Simulation summary

| Compound | Space group | Functional | Result |
|---|---|---|---|
| HBr phase III | Cmc21 | optB86b-vdW | calculated energy gap 4.50 eV |
| IrRh2 | #139 | PBEsol | basal-plane ρλ 3.687 10⁻¹⁶ Ω m²; ρ0 × λ (∥ c) 4.460 10⁻¹⁶ Ω m² |